First-principles data

According to r2SCAN, MoSi2 (space group I4/mmm) (C11b structure, under a constant hydrostatic pressure of 4 GPa, in tension along [100], other stresses relaxed, stress and strain counted from the hydrostatic state) has a volume change (at 1% tensile strain) of 0.6 %, a volume change (at 2.5% tensile strain) of 1.5 %, a volume change (at 5% tensile strain) of 3.1 %, a volume change (at 7.5% tensile strain) of 4.7 %, a volume change (at 10% tensile strain) of 6.2 % and a volume change (at 12.5% tensile strain) of 7.7 %.
At the r²SCAN + T-matrix and Boltzmann transport level, Fe incorporated on the C sublattice in 3C-SiC (neutral, Fe relaxed off the site, like an interstitial beside a vacancy, 1e20 defects/cm³) (remark: this method missed its lab check) shows a mean phonon-defect scattering rate from the force-constant change alone (2 THz) of 0.55 ns⁻¹, a mean phonon-defect scattering rate from the force-constant change alone (3 THz) of 4.4 ns⁻¹, a mean phonon-defect scattering rate from the force-constant change alone (4 THz) of 40 ns⁻¹, a mean phonon-defect scattering rate from the force-constant change alone (6 THz) of 67 ns⁻¹, a mean phonon-defect scattering rate from the force-constant change alone (8 THz) of 130 ns⁻¹ and a mean phonon-defect scattering rate from the force-constant change alone (12 THz) of 130 ns⁻¹.
According to rev-vdW-DF2//r²SCAN+rVV10, H2S/GaAs(100)-(2×2), As dimers with one H apiece (coverage 0.78 per nm², intact) (remark: not checked against measurements) has an adsorption energy (negative if bound) of -0.27 eV.
According to r²SCAN+rVV10, the reaction Hf(NMe2)4 → C8H23HfN4* + H* (by C-H scission; Hf(NMe2)4 = tetrakis(dimethylamido)hafnium) at a full inhibitor layer of aniline (bound by aniline + OH* → C6H6N* + H2O; 3.8 per nm²), less one molecule per cell, on disordered RuO2/Ru(0001) with 3.8 OH nm⁻², a stand-in for ruthenium's native oxide (1.57 nm² cell) (remark: not checked against measurements; its electronic state is in doubt; one patch of a glass that a learned potential made) has a transition-state energy (relative to the separated reactants) of -0.31 eV, an activation barrier (from the adsorbed state) of 0.70 eV, a shift of the transition-state energy by the inhibitor (inhibited less uninhibited surface, each at its best site) of 2.00 eV and a reaction energy (from the separated reactants to the adsorbed products) of -1.52 eV.
At the rev-vdW-DF2 level, dissociation of adsorbed AlH(CH3O) into Al(CH3O)* and H* on Al-terminated Al3Ta(110) (remark: this method puts whole depositions too far uphill) shows a reaction energy (each species adsorbed separately) of 0.82 eV.
According to PBEsol on HSE06 geometries, a complex of interstitial C and a C substitutional in Si (charge 0, spin 1, about D2d symmetry, nucleus: Si with 4 Si at 2.35 to 2.36 Å, 9.24 Å from the atom with the most spin, mean of 8 alike) has a net spin on the atom (in its Voronoi cell) of 0.005 electrons.
At the rev-vdW-DF2//r²SCAN+rVV10 level, the reaction O-H* + HfCl4 → O-HfCl3* + HCl at a full inhibitor layer of (dimethylamino)trimethylsilane (bound by SiMe3(NMe2) + H* → SiC3H9* + C2H7N; 2.7 per nm²) on amorphous MoO3 slab with a surface OH density of 4.1 per nm², modeling the native oxide on molybdenum (1.46 nm² cell) (remark: not checked against measurements; a surface atom is drawn up, over an unknown barrier; from a constrained structure, not a true saddle; one patch of a glass that a learned potential made; the products lie above the transition state) shows a transition-state energy (relative to the separated reactants) of -0.26 eV and a shift of the transition-state energy by the inhibitor (inhibited less uninhibited surface, each at its best site) of 0.23 eV.
According to r2SCAN, polar orthorhombic (Pca21) HfO2 with Te on 3.12% of the cation sites (stress-free, one quasi-random Hf31TeO64 cell, uniform polarization reversal with oxygen crossing the cation planes, through Pbcm) (remark: the same calculation in r2SCAN+rVV10 missed its lab check; real films switch at far lower fields) has an intrinsic coercive field from the path's steepest slope (forward) of 19.2 MV/cm and an intrinsic coercive field from the path's steepest slope (backward) of 19.4 MV/cm.